First-principles data

| Compound | Space group | Theory | Remark | ΔE_mix vs. I4̄2m RbNa₂TaSe₄ and I4̄2m RbK₂TaSe₄ [meV atom⁻¹] |
|---|---|---|---|---|
| RbKNaTaSe4 | I-4 | revPBE0 | doubtful: it includes the strain energy of another functional's geometry | -2.266 |